{"compound": "gas-phase dissociative ionization e⁻ + NEt2 → CH3CH2NCH2⁺ + CH3 + 2 e⁻", "system": "parent molecule: diethylaminyl radical", "method": "CCSD(T)//ωB97X-D3(BJ)", "remark": "not checked against measurements", "thermochemical reaction threshold ΔE(0 K) [eV]": 9.89}
{"compound": "gas-phase dissociative ionization e⁻ + GeH3(SMe) → GeH3⁺ + SMe + 2 e⁻", "method": "PBE0-D3(BJ)//ωB97X-D3(BJ)", "remark": "not checked against measurements", "thermochemical reaction threshold ΔE(0 K) [eV]": 11.10}
{"compound": "the gas-phase dissociative ionization e⁻ + SnMe(NH2)2 → SnMe(NH2)⁺ + NH2 + 2 e⁻", "method": "CCSD(T)//ωB97X-D3(BJ)", "remark": "not checked against measurements", "thermochemical reaction threshold ΔE(0 K) [eV]": 9.66}
{"compound": "gas-phase electron-impact dissociative ionization e + CFClI → CClI⁺ + F + 2e", "method": "PBE0-D3(BJ)//ωB97X-D3(BJ)", "remark": "not checked against measurements", "thermochemical reaction threshold ΔE(0 K) [eV]": 12.82}
{"compound": "gas-phase ion-pair formation e⁻ + Zr(OEt)3 → Zr(OEt)2⁺ + OEt⁻ + e⁻", "method": "ωB97M-V//ωB97X-D3(BJ)", "remark": "not checked against measurements", "thermochemical reaction threshold ΔE(0 K) [eV]": 9.20}
{"compound": "gas-phase dissociative ionization e⁻ + ZnMe(StBu) → Zn(StBu)⁺ + CH3 + 2 e⁻", "method": "B2GP-PLYP-D3(BJ)//ωB97X-D3(BJ)", "remark": "not checked against measurements", "thermochemical reaction threshold ΔE(0 K) [eV]": 10.54}
{"compound": "gas-phase dissociative electron attachment e⁻ + TaCl3(OEt) → TaCl3⁻ + OEt", "method": "B2GP-PLYP-D3(BJ)//ωB97X-D3(BJ)", "remark": "not checked against measurements; a ground state's spin is unsure; a structure keeps a stray imaginary mode", "thermochemical reaction threshold ΔE(0 K) [eV]": 3.43}
{"compound": "dissociative electron attachment to gas-phase WOI yielding WI⁻ + O", "method": "CCSD(T)//ωB97X-D3(BJ)", "remark": "not checked against measurements; some of this molecule's thresholds have a large triples correction; a ground state's spin is unsure", "thermochemical reaction threshold ΔE(0 K) [eV]": 5.77}
{"compound": "the gas-phase dissociative electron attachment e⁻ + GeF4(SMe2) → GeF4⁻ + Me2S", "method": "B2GP-PLYP-D3(BJ)//ωB97X-D3(BJ)", "remark": "not checked against measurements", "thermochemical reaction threshold ΔE(0 K) [eV]": -0.91}
{"compound": "the gas-phase dissociative electron attachment e⁻ + RuO(OH)2 → RuO(OH)⁻ + OH", "method": "CCSD(T)//ωB97X-D3(BJ)", "remark": "not checked against measurements; some of this molecule's thresholds have a large triples correction; a ground state's spin is unsure", "thermochemical reaction threshold ΔE(0 K) [eV]": 1.54}
{"compound": "gas-phase electron-impact dissociative ionization e + PdO(OH) → PdO⁺ + OH + 2e", "method": "PBE0-D3(BJ)//ωB97X-D3(BJ)", "remark": "not checked against measurements", "thermochemical reaction threshold ΔE(0 K) [eV]": 11.59}
{"compound": "gas-phase dissociative electron attachment e⁻ + Ge(SiMe3)Cl3 → Ge(SiMe3)Cl2⁻ + Cl", "method": "PBE0-D3(BJ)//ωB97X-D3(BJ)", "remark": "not checked against measurements", "thermochemical reaction threshold ΔE(0 K) [eV]": 1.36}
{"compound": "the gas-phase ion-pair formation e⁻ + AsF5 → AsF4⁺ + F⁻ + e⁻", "method": "CCSD(T)//ωB97X-D3(BJ)", "remark": "not checked against measurements", "thermochemical reaction threshold ΔE(0 K) [eV]": 10.38}
{"compound": "gas-phase dissociative ionization e⁻ + MgCl(OMe) → Mg(OMe)⁺ + Cl + 2 e⁻", "method": "r2SCAN-D4//ωB97X-D3(BJ)", "remark": "not checked against measurements", "thermochemical reaction threshold ΔE(0 K) [eV]": 12.17}
{"compound": "gas-phase ion-pair formation e⁻ + PH(tBu) → PH⁻ + tBu⁺ + e⁻", "method": "B2GP-PLYP-D3(BJ)//ωB97X-D3(BJ)", "remark": "not checked against measurements", "thermochemical reaction threshold ΔE(0 K) [eV]": 8.34}
{"compound": "gas-phase dissociative ionization e⁻ + SiMe2(NCO) → SiMe(NCO)⁺ + CH3 + 2 e⁻", "method": "CCSD(T)//ωB97X-D3(BJ)", "remark": "not checked against measurements", "thermochemical reaction threshold ΔE(0 K) [eV]": 10.74}
{"compound": "the gas-phase dissociative ionization e⁻ + Mo(NtBu)(NH2)2 → Mo(NtBu)(NH2) + NH2⁺ + 2 e⁻", "method": "B2GP-PLYP-D3(BJ)//ωB97X-D3(BJ)", "remark": "not checked against measurements; a ground state's spin is unsure", "thermochemical reaction threshold ΔE(0 K) [eV]": 14.72}
{"compound": "the gas-phase dissociative ionization e⁻ + SiOI → SiO + I⁺ + 2 e⁻", "method": "PBE0-D3(BJ)//ωB97X-D3(BJ)", "remark": "not checked against measurements", "thermochemical reaction threshold ΔE(0 K) [eV]": 11.18}
{"compound": "the gas-phase dissociative ionization e⁻ + NHEt → NEt + H⁺ + 2 e⁻", "system": "parent molecule: ethylaminyl radical", "method": "CCSD(T)//ωB97X-D3(BJ)", "remark": "not checked against measurements", "thermochemical reaction threshold ΔE(0 K) [eV]": 17.23}
{"compound": "dissociative electron ionisation of an isolated PFCl molecule giving neutral PCl, F⁺ and 2 outgoing electrons", "method": "r2SCAN-D4//ωB97X-D3(BJ)", "remark": "not checked against measurements", "thermochemical reaction threshold ΔE(0 K) [eV]": 22.36}
{"compound": "formation of the Ta(NH2)⁺/Cl⁻ ion pair in electron collisions with free TaCl(NH2) molecules", "method": "r2SCAN-D4//ωB97X-D3(BJ)", "remark": "not checked against measurements; a ground state's spin is unsure", "thermochemical reaction threshold ΔE(0 K) [eV]": 8.32}
{"compound": "dissociative electron ionisation of an isolated SnBr3I molecule giving neutral SnBr2I, Br⁺ and 2 outgoing electrons", "method": "ωB97M-V//ωB97X-D3(BJ)", "remark": "not checked against measurements", "thermochemical reaction threshold ΔE(0 K) [eV]": 14.56}
{"compound": "gas-phase dissociative electron attachment e⁻ + In(CH2Ph)Cl2 → InCl2⁻ + CH2Ph", "method": "ωB97M-V//ωB97X-D3(BJ)", "remark": "not checked against measurements", "thermochemical reaction threshold ΔE(0 K) [eV]": -1.13}
{"compound": "dissociation of an isolated MoCl5 molecule into MoCl4 and Cl⁻ upon capture of a free electron", "method": "ωB97M-V//ωB97X-D3(BJ)", "remark": "not checked against measurements", "thermochemical reaction threshold ΔE(0 K) [eV]": -1.91}